Calculated properties

| crystal | theory | ρ [g/cm^3] | atomic number density [atoms/nm³] | ⟨CN⟩ |
|---|---|---|---|---|
| a-Ga0.13As0.45Te0.42 | a learned potential | 5.117 | 31.98 | 2.845 |